First-principles data

Q: What does r²SCAN give for K2SnBrI3 [#107]?
A: The cell volume per atom is 47.7 A^3/atom.

Task: estimate the HSE result for LaIr2SnSi [I4mm].
Answer: cell volume per atom 19.6 A^3/atom